Simulation summary

amorphous SiO2 surface with 4.1 OH groups per nm², band of the bend of OH bonded to Si (mixed with the motion of the slab's own bonds; the lower in wavenumber of 2 such; one mode per cell) at the reacting site before the step O-H* + SiH2I2 → O-SiH2I* + HI, supercell cross-section 1.5 nm²; rev-vdW-DF2 (remark: not checked against measurements; one small patch, and a learned potential made the glass; less sure, as it couples to atoms that were held); infrared intensity (per cell, field normal to the surface): 20 km/mol